Computed values

Within PBEsol+SOC, Ga2MnPb2O6 (R-3m, No. 166) (under an applied pressure of 5 GPa) is found to have a net magnetization of 0.40 Bohr magnetons per atom.

Al4CuCo5WTi (Pmmm, No. 47) was studied in DFT-r2SCAN, where its net magnetization equals 0.22 Bohr magnetons per atom.

PuAg2Cl6 (C2/m, No. 12) was studied in DFT-PBEsol, where its net magnetization equals 0.44 Bohr magnetons per atom.

Within WC, Cu3V (Pm-3m, No. 221) (lattice fixed to that of VIr3) is found to have a net magnetization of 0.77 Bohr magnetons per atom.

Within BEEF-vdW, V5Ge3 (P6_3/mcm, No. 193) is found to have a net magnetization of 0.11 Bohr magnetons per atom.

Pb2SnFeO6 (R-3, No. 148) (R-3 configuration, 0% heteroatomic pairs) was studied in DFT-HSE06, where its net magnetization equals 0.40 Bohr magnetons per atom.

Within DFT-HSE06, Pt6Rh2CoSc3 (C2/m, No. 12) ((001) plane strained biaxially by -1.2%) is found to have a net magnetization of 0.27 Bohr magnetons per atom.

MnIr2Al (P4/mmm) was studied in DFT (LDA), where its net magnetization equals 0.99 Bohr magnetons per atom.

V5C4N (R-3m) (on the lattice of Nb5C4N) was studied in DFT-r2SCAN (remark: doubtful), where its net magnetization equals 0.21 Bohr magnetons per atom.

Within vdW-DF2, MnFe3PtNi3 (Imm2) (+1% biaxial strain in the (001) plane, other dimensions held) is found to have a net magnetization of 1.66 Bohr magnetons per atom.

double perovskite RuLuBa2O6 (starting from the R-3 structure) was studied in SOGGA (remark: not the ground state), where its net magnetization equals 0.29 Bohr magnetons per atom.

Within HSEsol, CuMn4Hf5 (P4/mmm, No. 123) (ε = +2.4% along [110], all other strain components zero) is found to have a net magnetization of 0.49 Bohr magnetons per atom.